* freestanding (111)-oriented monoclinic Hf$_{0.5}$Zr$_{0.5}$O$_{2}$ (P21/c) thin film with a thickness of 6 cation layers, alternating Hf/Zr cation planes, unpassivated, 2 Gd_Hf + 1 V_O per 49 Å² surface cell, dopants in the subsurface (second) cation layer: r²SCAN on r²SCAN+rVV10 geometries (remark: not checked against measurements) E$_{sol}$ (from bixbyite Gd$_{2}$O$_{3}$, releasing m-HfO$_{2}$) 0.045 eV per Gd, vacuum-level step change ΔΔE_vac (doped minus undoped, dopant side minus opposite side) -0.79 eV